Mo3 S4 Se2, two-dimensional crystal by PET-MAD-S 1.6 (machine-learned potential) → mean in-plane stiffness (2D Young's modulus) 114.6 N/m
Al2TeS, sheet by MACE-MPA-0 (machine-learned potential) → mean in-plane stiffness (2D Young's modulus) 47.75 N/m
ordered Sn0.5Si0.5SSe, two-dimensional crystal by PET-MAD-S 1.6+D3(BJ) (machine-learned potential) → mean in-plane stiffness (2D Young's modulus) 72.16 N/m
ordered Si0.25Ge0.75C, two-dimensional crystal by PET-MAD-S 1.6 (machine-learned potential) → mean in-plane stiffness (2D Young's modulus) 149.5 N/m
Hf3Se2S4, sheet by PET-MAD-S 1.6 (machine-learned potential) → mean in-plane stiffness (2D Young's modulus) 67.76 N/m
In3Al2GaS3Se3, sheet by r2SCAN meta-GGA → mean in-plane stiffness (2D Young's modulus) 67.17 N/m
Al2 B1 N3, two-dimensional crystal by SevenNet-l3i5 (machine-learned potential) → mean in-plane stiffness (2D Young's modulus) 151.0 N/m
BN, sheet by DFT (PBEsol) → mean in-plane stiffness (2D Young's modulus) 273.5 N/m
TiS3 (titanium trisulfide), two-dimensional crystal by DFT (PBEsol) → mean in-plane stiffness (2D Young's modulus) 91.90 N/m
BaSr3F4I4, sheet by MACE-MPA-0 (machine-learned potential) → mean in-plane stiffness (2D Young's modulus) 38.51 N/m
GaTe, sheet by DFT (PBEsol) → mean in-plane stiffness (2D Young's modulus) 58.72 N/m
C (carbon), two-dimensional crystal by PET-OMAD-S (machine-learned potential) → mean in-plane stiffness (2D Young's modulus) 333.1 N/m
Hf1 Se1 Te1, two-dimensional crystal by r2SCAN+rVV10 (remark: doubtful: differences from other cells or methods may come from unequal k-meshes, smearings or other settings) → mean in-plane stiffness (2D Young's modulus) 62.10 N/m
ZrS3 (zirconium trisulfide), two-dimensional crystal by r2SCAN meta-GGA → mean in-plane stiffness (2D Young's modulus) 91.90 N/m
GaSe, sheet by DFT (PBEsol) → mean in-plane stiffness (2D Young's modulus) 71.83 N/m
Si, sheet by PET-OMAD-S (machine-learned potential) → mean in-plane stiffness (2D Young's modulus) 70.13 N/m
In6 S2 Se3 Te1, two-dimensional crystal by SevenNet-0 (machine-learned potential) → mean in-plane stiffness (2D Young's modulus) 35.04 N/m
AlN (aluminum nitride), two-dimensional crystal by DFT-LDA → mean in-plane stiffness (2D Young's modulus) 117.2 N/m
Al4 Ga2 S3 Se3, two-dimensional crystal by r2SCAN meta-GGA → mean in-plane stiffness (2D Young's modulus) 80.69 N/m
Se3 Te3 Ti2 W1, two-dimensional crystal by PET-OMat-S (machine-learned potential) → mean in-plane stiffness (2D Young's modulus) 45.20 N/m
TaNbW2S8, sheet by PET-OMAD-S (machine-learned potential) → mean in-plane stiffness (2D Young's modulus) 97.61 N/m, mixing enthalpy ΔH_mix with respect to NbWS4 and TaWS4 in the same 2D structure -0.489 meV atom⁻¹
MoS2 (molybdenum disulphide), two-dimensional crystal by DFT (PBE) → mean in-plane stiffness (2D Young's modulus) 123.8 N/m
WSe2 (tungsten diselenide), two-dimensional crystal by PET-OMAD-S+D3(BJ) (machine-learned potential) → mean in-plane stiffness (2D Young's modulus) 123.6 N/m